{"compound": "GeSnSSe3", "system": "sheet, keeping the TiSnSSe3 lattice", "method": "r2SCAN+SOC", "remark": "doubtful", "ionization energy [eV]": 6.05}
{"compound": "ordered W0.5Mo0.5S2", "system": "sheet", "method": "PBEsol", "ionization energy [eV]": 5.67}
{"compound": "WSTe", "system": "sheet", "method": "PBE", "remark": "doubtful", "ionization energy [eV]": 4.29}
{"compound": "Sc2Se2Te", "system": "sheet, biaxial strain ε_∥ = +3.6%", "method": "HSEsol", "ionization energy [eV]": 6.46}
{"compound": "ZrTiSnS6", "system": "sheet, keeping the ZrTiSnSe6 lattice", "method": "LDA", "remark": "doubtful", "ionization energy [eV]": 6.70}
{"compound": "BiPN2F2", "system": "sheet", "method": "PBE+D3", "ionization energy [eV]": 5.28}
{"compound": "CrI3", "system": "sheet", "method": "LDA", "ionization energy [eV]": 5.77}
{"compound": "CaHI", "system": "sheet", "method": "r2SCAN+D3(BJ)-ATM+SOC", "ionization energy [eV]": 6.63}
{"compound": "WSSe", "system": "sheet, biaxial strain ε_∥ = +1%", "method": "PBE", "remark": "doubtful", "ionization energy [eV]": 5.71}
{"compound": "InCl3", "system": "sheet, keeping the InBr3 lattice", "method": "PBE0@PBE", "ionization energy [eV]": 9.67}
{"compound": "Bi3SbSe6", "system": "sheet, uniaxially strained in-plane by +1%, normal to a shortest lattice vector", "method": "PBEsol", "ionization energy [eV]": 5.75}
{"compound": "MoSe2", "system": "sheet", "method": "PBEsol", "ionization energy [eV]": 5.36}
{"compound": "Bi3SbTe6", "system": "sheet", "method": "RPBE", "ionization energy [eV]": 5.20}
{"compound": "In2GaSe2S", "system": "sheet, uniaxial Δa/a_0 = +1.5%, with a the shortest lattice vector", "method": "PBEsol", "ionization energy [eV]": 6.03}
{"compound": "PtPdSe2S2", "system": "sheet, +1.5% uniaxial strain along the shortest lattice vector, other dimensions fixed", "method": "r²SCAN", "remark": "doubtful", "ionization energy [eV]": 5.92}
{"compound": "GeP", "system": "sheet", "method": "r²SCAN", "ionization energy [eV]": 5.91}